Calculated properties

Crystal & Space group & System & Method & Remark & Result \\
\hline
monoclinic Ca3Y3AsP2S3 & Cm, #8 & - & r²SCAN & doubtful & mean electron mass 0.32 m_e \\
(001)-oriented cubic SrReF6 surface & Fm-3m, #225 & thickness t = 13.0 Å & DFT-LDA & - & ionization energy 4.84 eV \\